At the r2SCAN+rVV10 level, MgO(100) (Fm-3m) covered by PrOBr(001) (P4/nmm) shows an interface separation energy of 0.291 J m-2, a minimum interfacial distance of 3.07 Å and a potential step due to the interface dipole of -0.236 eV. At the r2SCAN+rVV10 level, P42/mnm MgF2(101) on Fm-3m BaS(100), fit 2 shows an interface separation energy of 0.651 J m-2, a minimum interfacial distance of 2.58 Å and a potential step due to the interface dipole of 0.973 eV.